Computed values

Crystal & Space group & Functional & Result \\
\hline
La2Cu3Ga4Sn & P-4m2 & DFT-r2SCAN & EFG tensor eigenvalue V_zz for La 7.09 ×10²¹ V/m²; quadrupole asymmetry parameter for lanthanum 0.73; abs(C_Q) for La 35.3 MHz; highest pure quadrupole resonance frequency of lanthanum 7.14 MHz; EFG tensor eigenvalue V_zz for Sn -9.33 ×10²¹ V/m²; quadrupole asymmetry parameter for tin 0.00 \\
wurtzite boron arsenide & - & DFT-r2SCAN & hole effective mass in the ab plane 0.33 m₀; m_h* along c 0.52 m₀ \\